First-principles data

1. V2W2AlC3 (P63/mmc): r²SCAN V/N 11.1 Å3/atom